Calculated properties

Within r2SCAN+SOC, monoclinic Ta2Ru2PtCo3 [C2/m] is found to have a DOS within ~0.2 eV of EF of 0.801 states/eV per atom.

trigonal SrZrSO6 [P312] was studied in G0W0+BSE, where its lowest direct exciton binding energy equals 0.772 eV, its EX (lowest bright state) equals 3.633 eV and its index of refraction n at a wavelength of 589 nm accounting for electron-hole attraction equals 1.921.

Within PET-OMat-S (machine-learned potential), rhombohedral Sr2Pt3Cu [R-3m] is found to have a volume per atom of 19.9 Å³ per atom.

rhombohedral Li2CdSnBr6 [R3] was studied in r²SCAN, where its θD from elastic constants equals 166.6 K.

Within r²SCAN, GeC2N2S2 [P-1] is found to have an average electron effective mass of 0.95 m0.

Nb5VCN5 [P3m1] was studied in r2SCAN-L, where its DOS within ~0.4 eV of EF equals 0.321 states/eV per atom.

rhombohedral ScInO3 [R-3] was studied in PET-MAD-S 1.6 (machine-learned potential) (remark: without LO-TO splitting), where its highest-frequency Γ mode without LO–TO splitting equals 635 cm⁻¹.

Within r²SCAN, PtIn2 [Fm-3m] (+2.4% biaxial strain in the (111) plane) (remark: without LO-TO splitting) is found to have a highest-frequency Γ mode without LO–TO splitting of 138 cm⁻¹.